Compound	System	Theory	Remark	Activation energy relative to the separately adsorbed reactants [eV]
RhCl(PF3)2* + H* → Rh(PF3)2* + HCl* over Rh(111) at an H precoverage of 5.1 per nm²	1.57 nm² cell	optB88-vdW//rev-vdW-DF2	the same calculation in rev-vdW-DF2 missed its lab check on clean surfaces' barriers; it may split as it lands; the barrier may be too low, as DFT didn't follow the whole path; DFT didn't follow the whole path	1.37
cyclo[C(CH$_2$CH)CHCHCHCH]* + O* → cyclo[C(CH$_2$C)CHCHCHCH]* + OH* on Ir(100)	-	optB88-vdW//rev-vdW-DF2	the same calculation in rev-vdW-DF2 missed its lab check; a lower minimum lies just before the saddle	0.51